Calculated properties

Mg0.375Cd0.1875Zn0.4375O/ZnO on ZnO(10−10) / HSE06 + spin-orbit coupling / electron barrier from Mg₀.₃₇₅Cd₀.₁₈₇₅Zn₀.₄₃₇₅O into ZnO: -0.056 eV / calculated band gap E_g of Mg₀.₃₇₅Cd₀.₁₈₇₅Zn₀.₄₃₇₅O: 2.715 eV / calculated band gap E_g of ZnO: 2.471 eV
Mg₀.₅₆₂₅Zn₀.₄₃₇₅S–Hg₀.₃₁₂₅Zn₀.₆₂₅Mg₀.₀₆₂₅S heterointerface on a (001) GaAs substrate / HSE06 + spin-orbit coupling / electron barrier from Mg0.5625Zn0.4375S into Hg0.3125Zn0.625Mg0.0625S: -1.055 eV / hole barrier from Mg0.5625Zn0.4375S into Hg0.3125Zn0.625Mg0.0625S: -0.667 eV / calculated band gap E_g of Mg0.5625Zn0.4375S: 3.779 eV / calculated band gap E_g of Hg₀.₃₁₂₅Zn₀.₆₂₅Mg₀.₀₆₂₅S: 2.058 eV
PbTiO3–Y0.5La0.5ScO3 heterointerface on a (001) Y0.5La0.5ScO3 substrate / a dielectric-dependent hybrid + spin-orbit coupling (remark: this method failed a lab check: barrier for electrons) / electron barrier from PbTiO3 into Y0.5La0.5ScO3: 2.830 eV
Ga₀.₀₆₂₅In₀.₉₃₇₅As–In₀.₆₈₇₅Al₀.₁₂₅Ga₀.₁₈₇₅As₀.₈₁₂₅Sb₀.₁₈₇₅ heterointerface on a (001) GaSb substrate / HSE06 + spin-orbit coupling / electron barrier from Ga0.0625In0.9375As into In0.6875Al0.125Ga0.1875As0.8125Sb0.1875: 0.209 eV / hole barrier from Ga0.0625In0.9375As into In0.6875Al0.125Ga0.1875As0.8125Sb0.1875: -0.115 eV / calculated band gap E_g of Ga0.0625In0.9375As: 0.241 eV / calculated band gap E_g of In₀.₆₈₇₅Al₀.₁₂₅Ga₀.₁₈₇₅As₀.₈₁₂₅Sb₀.₁₈₇₅: 0.335 eV
KNbO₃–BaTiO₃ heterointerface on a (001) KTaO₃ substrate / a dielectric-dependent hybrid + spin-orbit coupling (remark: this method failed a lab check: barrier for electrons) / electron barrier from KNbO₃ into BaTiO₃: 0.350 eV
AlSb₀.₉₃₇₅P₀.₀₆₂₅–CdSe₀.₅₆₂₅S₀.₄₃₇₅ heterointerface on a (110) GaSb substrate / HSE06 + spin-orbit coupling (remark: this method failed a lab check: barrier for electrons) / electron barrier from AlSb0.9375P0.0625 into CdSe0.5625S0.4375: -1.275 eV
Zn0.1875Mg0.8125Se/CdS0.75Se0.25 on InP(001) / HSE06 + spin-orbit coupling / electron barrier from Zn₀.₁₈₇₅Mg₀.₈₁₂₅Se into CdS₀.₇₅Se₀.₂₅: -1.092 eV / hole barrier from Zn₀.₁₈₇₅Mg₀.₈₁₂₅Se into CdS₀.₇₅Se₀.₂₅: -0.279 eV / calculated band gap E_g of Zn₀.₁₈₇₅Mg₀.₈₁₂₅Se: 3.220 eV / calculated band gap E_g of CdS₀.₇₅Se₀.₂₅: 1.848 eV
Ga0.875In0.125As–Al0.625Ga0.375As0.625Sb0.375 heterointerface on a (001) Ga0.875In0.125As substrate / HSE06 + spin-orbit coupling / electron barrier from Ga0.875In0.125As into Al0.625Ga0.375As0.625Sb0.375: 0.495 eV / hole barrier from Ga0.875In0.125As into Al0.625Ga0.375As0.625Sb0.375: -0.149 eV / calculated band gap E_g of Ga0.875In0.125As: 1.051 eV / calculated band gap E_g of Al₀.₆₂₅Ga₀.₃₇₅As₀.₆₂₅Sb₀.₃₇₅: 1.398 eV